Calculated properties

According to RPBE on rescaled PBEsol geometries, a kink in the close-packed ledges of alternating A and B character on the (0001) surface plane of Co (P63/mmc) (unreconstructed, from vicinal (-1 3 -2 18), kink spacing 6.1 Å, terrace width 7.7 Å, averaged over A and B steps) (remark: the same calculation in r2SCAN+rVV10 missed its lab check) has a kink energy of 184 meV, an estimated mean separation of thermally excited kinks (25 °C, independent-kink approximation) of 160 nm, an estimated mean separation of thermally excited kinks (200 °C, independent-kink approximation) of 11 nm and an estimated mean separation of thermally excited kinks (400 °C, independent-kink approximation) of 3.2 nm.